First-principles data

hexagonal intermetallic Fe3GaSn2 (#191); phonons alone in PBEsol, with the spins held in order, at 300 K; phonon-limited mean free path of electrons at 300 K: 12.8 nm; phonon-limited resistivity at 300 K: 23.66 μΩ cm
orthorhombic intermetallic CoPd5 (#65); phonons alone in PBEsol, with the spins held in order, at 300 K; phonon-limited mean free path of electrons at 300 K: 35.8 nm; phonon-limited resistivity at 300 K: 5.00 μΩ cm